Calculated properties

HSE06 run on tetragonal SnCdNa2Se4 (I-4, no. 82) finished: calculated bandgap energy = 2.31 eV
r²SCAN run on tetragonal CdAg2GeSe4 (I-42m, no. 121), on the lattice of Ag2CdSnSe4 finished: mean nearest-neighbour (NN) spacing = 2.528 Å, average nearest-neighbor distance at the 4-coordinate Ge site = 2.418 Å
revTPSS run on tetragonal Hf3Si2 (P4/mbm, no. 127), +0.5% biaxial strain in the (001) plane finished: density of states within about 0.2 eV of the Fermi energy = 0.714 states/eV per atom
HSE06 run on tetragonal BiAlSr2O6 (I4/m, no. 87) (remark: without LO-TO splitting) finished: top zone-centre optical mode = 755 1/cm
PBEsol run on trigonal Zn5MgO6 (P-3m1, no. 164), +1% uniaxial strain along [0001], other dimensions held (remark: doubtful) finished: εs = 24.5
PBEsol run on LiMgP (P63mc) finished: bulk modulus B = 49 GPa
MACE-MPA-0 (machine-learned potential) run on rhombohedral Zn5CdMgS7 (R3m, no. 160) finished: lowest Γ-point phonon frequency excluding acoustic modes (imaginary reported as negative) = 28.17 1/cm
r²SCAN run on cubic NiSi2 (nickel disilicide) (Fm-3m, no. 225), +6.75% shear strain between [110] and [001] finished: lowest Γ-point phonon frequency excluding acoustic modes (imaginary reported as negative) = 288.8 1/cm